Within DD-r2SCAN, the point defect Bi(In) in bixbyite indium(III) oxide (Ia-3, cubic) (on the In site with 6 O neighbours at a mean 2.19 Å, net spin 0 μB at charge +2 and 1 μB at charge +1, in a metastable form at charge +2) (remark: the host also self-traps holes; from an extrapolated curve; such barriers missed their lab check, and real ones can be far lower) is found to have a Marcus-theory energy barrier to hole capture, initial charge +1 of 0.32 eV.
The point defect Vac(Ge) in diamond-cubic germanium (Fd-3m, cubic) (net spin 2 μB at charge -2 and 1 μB at charge -3) was studied in DFT-HSE06 (remark: the spin is unsure; such barriers missed their lab check, and real ones can be far lower), where its electron capture barrier from Marcus theory (initial charge state -2) equals 0.10 eV and its Marcus-theory energy barrier to hole capture, initial charge -3 equals 1.26 eV.
Within DFT-HSE06, Ru on Al's site in alpha-Al2O3 (R-3c) (net spin 0 μB at charge -1 and 1 μB at charge -2) (remark: one charge is never the lowest (negative U); from an extrapolated curve; such barriers missed their lab check, and real ones can be far lower) is found to have an electron capture barrier from Marcus theory (initial charge state -1) of 0.29 eV.
Within DFT-r2SCAN, Ni on Si's site in diamond cubic Si (Fd-3m) (net spin 0 μB at charge 0 and 1 μB at charge -1) (remark: the spin is unsure; the carrier changes its orbital on the way; such barriers missed their lab check, and real ones can be far lower) is found to have an electron capture barrier from Marcus theory (initial charge state 0) of 0.08 eV.